two-atom system of uncharged Mg and Sr in free space, lowest electronic state found, relative to the separated-atom limit; scalar-relativistic r2SCAN (remark: not checked against measurements); interatomic potential at 1.8 Å 7.714 eV; interatomic potential at 2 Å 4.822 eV; interatomic potential at 2.2 Å 3.218 eV; interatomic potential at 2.4 Å 2.127 eV; interatomic potential at 2.6 Å 1.324 eV; interatomic potential at 2.8 Å 0.843 eV
amorphous SiO₂ surface with an OH density of 4.1 nm⁻², reaction O-H* + Hf(NMe2)4 → O-Hf(NMe2)3* + HNMe2 (Hf(NMe2)4 = tetrakis(dimethylamido)hafnium) at a full inhibitor layer of HCOOH (bound by HCOOH + OH* → CHO2* + H2O; 4.1 per nm²), less one molecule per cell,, supercell area 1.45 nm², p_gas = 10 Pa; transition-state theory on rev-vdW-DF2//r2SCAN+rVV10 (remark: not checked against measurements; from a constrained structure, not a true saddle; one patch of a glass that a learned potential made; the slab has a lower form; with estimated vibrations); log10 of the net turnover frequency in s⁻¹ at 150 °C, neglecting competing reactions 3.0; log10 of the net turnover frequency in s⁻¹ at 250 °C, neglecting competing reactions 1.4; log10 of the net turnover frequency in s⁻¹ at 350 °C, neglecting competing reactions 0.4
Zr(NMe2)4 adsorbed on bare Cu(111), intact molecule, surface coverage 0.67 nm^-2; r2SCAN+rVV10; deformation energy of the substrate 0.36 eV; ΔE_def of the adsorbate 0.87 eV; interaction term of the adsorption energy, with adsorbate and surface in their deformed geometries -3.34 eV; ΔEc,nl on adsorption (nonlocal dispersion term) -1.14 eV
aluminum (space group Fm3̄m, no. 225), freestanding 1.13-nm-thick (110)-oriented thin film, 8 monolayers; r²SCAN (remark: not checked against measurements); energy ΔE above the bulk crystalline phase (T = 0 K) 0.194 eV per atom; surface excess energy based on nominal area at 0 K 1.11 J/m^2
L12 lanthanum tristannide (space group Pm3̄m, no. 221), r2SCAN-optimized geometry; r2SCAN + spin-orbit coupling + Boltzmann transport with a constant mean free path (remark: the same calculation in r2SCAN missed its lab check); ordinary Hall coefficient R0 in the weak-field limit at 295 K (negative for electron-like carriers) 0.757 ×10⁻¹⁰ m³/C
gaseous YCp3(SMe2); PBE0-D3(BJ); molecular dipole 3.82 D; energy of the highest occupied molecular orbital -5.36 eV; calculated HOMO-LUMO energy gap 4.92 eV; zero-point energy (ZPE) 865.5 kJ mol⁻¹; absolute entropy at 298 K (standard state) 607 J/(mol K); harmonic wavenumber of the most intense infrared absorption 791 cm-1
4H-silicon carbide, carbon divacancy (V_C–V_C), 4H polytype, charge -1, spin 1/2, on the quasi-cubic site of C and the quasi-cubic site of C, about C1 symmetry, nucleus: Si with 4 C at 1.88 to 1.89 Å, 3.05 Å from the atom with the most spin; PBEsol on HSE06 geometries; local spin population from Voronoi analysis 0.018 electrons
appearance of H⁺ from gaseous InH₂(OH₂) under electron impact (co-products: InH(OH₂) + 2 e⁻); r2SCAN-D4//ωB97X-D3(BJ) (remark: not checked against measurements); thermochemical threshold Eth(0 K) 15.24 eV
wurtzite Zn₀.₆₇Mg₀.₃₃O in which Na replaces 4.17% of the cations and 2.08% of the O sites are left vacant for charge compensation, σ = 0, single SQS configuration, Zn₃₀Mg₁₆Na₂O₄₇; r2SCAN+rVV10; mean Z*⊥(Zn), perpendicular to c 1.98 e; mean Born dynamical charge of Zn along [0001] or [001] (c axis) 2.04 e; mean Z*⊥(Mg), perpendicular to c 1.88 e; mean Born dynamical charge of Mg along [0001] or [001] (c axis) 1.94 e; mean Z*⊥(Na), perpendicular to c 1.03 e; mean Born dynamical charge of Na along [0001] or [001] (c axis) 1.06 e
intermediate in the gas-phase exchange of ligands between ScBr₃ and BH₃ to give ScHBr₂ and BH₂Br, in the singlet state, with the new bonds and those yet to be cleaved; ωB97X-D3(BJ); r(B–Br) for the bond made in the reaction 2.14 angstrom; Mayer bond order of the B–Br bond formed in the reaction 0.76
Zn-Ti co-doped wurtzite AlN with 16.7% Zn and 16.7% Ti on the cation sites, zero pressure, one Al₃₂Zn₈Ti₈N₄₈ SQS, single-domain state; r²SCAN (remark: not checked against measurements); 33 component of the piezoelectric stress tensor e 1.53 C/m²; 31 component of the piezoelectric stress tensor e -0.51 C/m²; 15 component of the piezoelectric stress tensor e -0.22 C/m²; substrate-clamped piezoelectric coefficient (e31,f) -1.13 C/m²
H impurity replacing O at the 180° DW on (010) in the polar o-phase (Pca2_1) of Hf₀.₅Zr₀.₅O₂, with the tetragonal pattern reversed and the polar layers in register, which is locally Pbca, cations ordered in planes that alternate along c, charge +1, defect at (0.25, 0.25, 0.25) of the non-polar parent's cell, 4-fold O site, one defect per 53 Å² of wall; HSE06 on r2SCAN+rVV10 geometries (remark: not checked against measurements; uncorrected for its images' field, which can attract the wall); defect–wall interaction energy, with attraction counted as positive -0.009 eV; energy difference between the two domains (absolute value) 0.008 eV
Ag(111) with its terrace covered by 0.9 Br per nm², etch step *AgBr + *Br → AgBr2(g) (the Ag is an adatom, and takes Br from the terrace), in-plane supercell area: 1.15 nm2; r2SCAN+rVV10; ΔZPE of the barrier -0.01 eV
hydroxylated α-Al2O3(0001), with 15.3 bridging OH per nm², C atom (in C6H17HfN2O; bonded to 3 H and C; one of 2 alike) of the adsorbed product of the step O-Hf(NEtMe)3* + H2O → O-Hf(NEtMe)2(OH)* + HNEtMe (earlier: Hf(NEtMe)4 binds at O-H and loses NEtMe as HNEtMe), coverage 0.73 per nm²; r2SCAN ΔSCF on r2SCAN+rVV10 geometries (remark: not checked against measurements; the product may have lower forms); C 1s core-level shift (CLS) relative to the C atom with 3 H and one C as nearest neighbors in the free Hf(NEtMe)4 molecule -1.35 eV; initial-state part of the C 1s shift (relative to C bonded to 3 H and C in gaseous Hf(NEtMe)4) -0.59 eV; final-state (screening) part of the C 1s shift (relative to C bonded to 3 H and C in gaseous Hf(NEtMe)4) -0.76 eV
a free-standing (010) film of 6 cation layers cut from monoclinic (P21/c) ZrO2, 2×1 cell, bare; r2SCAN on r2SCAN+rVV10 geometries (remark: not checked against measurements); E_surf (mean of both faces) 1.4 J/m^2; E_rel (reference: bulk monoclinic P21/c) 386.7 meV per cation; vacuum-level difference ΔE_vac between the two sides (absolute value) 0.00 eV
P impurity at the hcp-Ru Σ13(314̄0)[0001] STGB, lowest-energy interstitial site, one solute atom per 0.83 nm²; r²SCAN (remark: this method missed its lab check); E_seg vs. substitutional solute in bulk Ru (E_seg < 0: segregation favored) -1.43 eV
the reaction Al(N(CH3)2)(CH3)* → Al(CH3)* + N(CH3)2* on W(110); harmonic transition-state theory on optB88-vdW//rev-vdW-DF2 (remark: the same calculation in rev-vdW-DF2 missed its lab check on barriers); log10 k_fwd (s⁻¹) at 200 °C 9.2; log10 k_fwd (s⁻¹) at 300 °C 9.8; log10 k_fwd (s⁻¹) at 400 °C 10.2; log10 of the reverse rate constant in s⁻¹ at 300 °C, per site at unit coverages 7.7
zinc oxide, O vacancy (V_O), charge state +1, total spin 1/2, approximate point group C3v; DD-PBE0 on HSE06 geometries (remark: this charge is never the stable one); total spin-up minus spin-down population of the O atoms 0.35 electrons; total spin-up minus spin-down population of the Zn atoms 0.65 electrons
zinc-blende Ge₀.₅Si₀.₅ (space group F4̄3m, no. 216), Pt substituting for Si (Pt_Si), μi = μi(pure element) for every species; rev-vdW-DF2 with HSE06 band edges (remark: not checked against measurements); defect formation energy with EF halfway between the VBM and CBM 0.68 eV; defect charge state q (EF at midgap) 0.00 e
underdense amorphous InGaZnO₄ of density 5.53 g/cm³, Zn atom (bonded to 5 O at 1.96 to 2.50 Å), quenched structure 8, no defects; HSE06 on r2SCAN geometries (remark: such values missed their lab check; a learned potential made the glass); QCC C_Q for Zn-67 -15.5 MHz
gas-phase reaction Si(CH3)3(NHSi(CH3)3) + Si(OH)2(OSiH3)2 → Si(CH3)3(OSi(OH)(OSiH3)2) + Si(CH3)3(NH2), second reactant: a molecular model of a geminal silanol; surface modeled: silica; ωB97M-V//ωB97X-D3(BJ); Eckart tunneling coefficient of the highest-lying transition state at 100 °C 1; Eckart tunneling coefficient of the highest-lying transition state at 200 °C 1; Eckart tunneling coefficient of the highest-lying transition state at 300 °C 1; Eckart tunneling coefficient of the highest-lying transition state at 400 °C 1
B–O bond cleavage in BF₂-OSi(OH)₃ (a borosilicate glass cluster model) by OH⁻ in aqueous solution, 3 added explicit waters, c(etchant) = 1 mol/L, along the associative path; ωB97M-V/SMD//B3LYP-D4 (remark: this method missed its lab check); free energy of the pre-reaction complex with respect to the isolated reactants at 25 °C -24.1 kJ mol⁻¹; Gibbs free energy of the intermediate (adduct) relative to the separated reactants at 25 °C -114.9 kJ mol⁻¹; Gibbs free energy change from the separated reactants to the product complex at 25 °C -110.8 kJ mol⁻¹
glassy AlOF, reaction Al* + 3 F* + Zn(C2H5)2(g) → Al vacancy + AlF2(C2H5)(g) + ZnF(C2H5)(g) at a top Al atom (originally bonded to 4 F and 2 O), rebuilt surface geometry, in-plane cell area 1.39 nm²; ωB97M-V//r2SCAN+rVV10 (remark: r2SCAN+rVV10 missed its lab check on which materials etch; one site of one small amorphous model); overall reaction energy per atom removed 5.93 eV
clean AlN(101̄0), intact adsorbed EtSH, areal coverage of 1.08 per square nanometer; r2SCAN on r2SCAN+rVV10 geometries (remark: at best metastable, as a reacted form is lower); adsorbate-induced VL shift vs. the surface before adsorption -0.88 eV
2H-tungsten diselenide, vanadium substituting for W, optimal growth conditions for doping, V at -2.57 eV and W at -1.82 eV on a chemical-potential scale where the pure elements are 0; r2SCAN+rVV10 with HSE06 band edges (remark: the defect may not keep this charge in a larger cell; not checked against measurements); formation energy (charge +1, Fermi level at VBM) 0.88 eV
interstitial O in amorphous In-Ga-Zn oxide (In:Ga:Zn = 3:1:2), at a site where it rests at charge 0 as a peroxide ion, with O bonded to Zn at 2.16 Å, In at 2.21 Å, In at 2.40 Å, and O bonded to In at 2.12 Å, In at 2.25 Å; r²SCAN (remark: a learned potential made the glass; not checked against measurements, and a related check on crystals missed; one site in one model; includes a lasting rearrangement of the glass); ε(0/2−) − Ev 0.43 eV
dimerized Si(100) (2×1) with a monolayer of Cl, one on each dimer atom, surface Si atom (bonded to Cl and 3 Si; 3.2 Å below the adsorbate-free surface's top heavy atom) beside intact adsorbed RuO4, areal coverage of 0.85 per square nanometer; r2SCAN on r2SCAN+rVV10 geometries (remark: at best metastable, as a reacted form is lower; a bond of the surface opens); ground-state QTAIM charge of Si 0.43 e; final-state partial charge on Si from Bader analysis, including the charge of the core hole -0.64 e
gas-phase oxidative-addition TS for IrCl(CO)₃ + HCl → IrHCl₂(CO)₃, on the singlet potential energy surface; ωB97X-D3(BJ); Cl···H separation in the bond undergoing cleavage 1.65 angstrom; Mayer bond order for the Cl-H bond being cleaved 0.42; r_Ir–Cl (forming bond) 2.59 angstrom; Mayer bond order (MBO) of the Ir–Cl bond being formed 0.41; r_Ir–H (forming bond) 1.65 angstrom; Mayer bond order (MBO) of the Ir–H bond being formed 0.53
NH₂/NH-terminated amorphous Si₃N₄ (4.3 NH₂/nm², 4.3 NH/nm²), reaction N-H* + WF6 → N-WF5* + HF at a full inhibitor layer of acetic acid (bound by AcOH + NH2* → C2H3O2* + NH3; 4.3 per nm²), less one molecule per cell,, supercell area 1.16 nm², p_gas = 10 Pa; transition-state theory on rev-vdW-DF2//r2SCAN+rVV10 (remark: not checked against measurements; its edge-sharing tetrahedra may be unusually reactive; one patch of a glass that a learned potential made; the slab has a lower form; with estimated vibrations); log10 of the net turnover frequency in s⁻¹ at 250 °C, neglecting competing reactions -6.8; log10 of the net turnover frequency in s⁻¹ at 400 °C, neglecting competing reactions -5.4; log10 of the net turnover frequency in s⁻¹ at 550 °C, neglecting competing reactions -4.4
reaction Co(tmeda)Cl* → Co(tmeda)* + Cl* on Co/Si-terminated CoSi(100), tmeda: tetramethylethylenediamine; RPBE//rev-vdW-DF2; reaction barrier measured from the adsorbed reactant 0.33 eV
iridium (space group Fm3̄m, no. 225), substitutional Rh atom (Rh_Ir); LAK + defect scattering theory (remark: spin-orbit coupling would change it); dilute-limit defect resistivity per at.% 0.227 μΩ cm per at.%
amorphous InGaZnO_x (In/Ga/Zn molar ratio 4/2/3), O atom (bonded to 1 Ga and 2 Zn; to 1 In, 1 Ga and 2 Zn without the defect; 3.01 Å from the defect) at an O vacancy (charge +2; the missing O was bonded to 1 In, 2 Ga and 1 Zn; nearest metals In at 2.2 Å, Ga at 2.2 Å, Ga at 2.4 Å, Zn at 3.1 Å and Ga at 3.2 Å); LAK on r2SCAN geometries (remark: such values missed their lab check; a learned potential made the glass; the structure isn't a minimum in HSE06); nuclear quadrupole coupling constant C_Q of ¹⁷O 3.53 MHz